First-principles data

Within RS-DDH, CdSiP₂ chalcopyrite ((001) plane strained biaxially by -1.5%) is found to have a calculated energy band gap of 2.1 eV. When unstrained CdSiP2 (I-42d) is measured, the band gap is 2.25 eV.
Within DFT-HSE06, Sc₇Ni₂Te₂ (Imm2) (+3% axial strain in the [100] direction) is found to have a calculated energy band gap of 0.0 eV.
Cr₂MoAu₁₂ (I4/m) was studied in PBEsol+SOC, where its calculated energy band gap equals 0.0 eV.
Within WC, InYTe₂ (Cccm) is found to have a calculated energy band gap of 0.0 eV.
C₂H₄N₂Te₂ (P2₁/c) was studied in HSE06+D3, where its calculated energy band gap equals 1.8 eV.
Within DFT-r2SCAN, SbGaO₂Se (P4mm) ((001) plane strained biaxially by +0.75%) is found to have a calculated energy band gap of 0.9 eV.
B₄N₂PAs (P3m1) was studied in DFT-HSE06 (remark: doubtful), where its calculated energy band gap equals 0.5 eV.
β-ZrSi (Cmcm) (-3% axial strain in the [001] direction) was studied in DFT-HSE06, where its calculated energy band gap equals 0.0 eV. In experiments on unstrained ZrSi (phase not stated), the band gap is 0 eV (metallic, no gap).